First-principles data

CsKRb₂Zr₂F₁₂ [P3m1] / DFT (PBEsol) / mixing enthalpy with respect to P3̄m1 CsRbZrF₆ and P3̄m1 KRbZrF₆ 1.319 meV per atom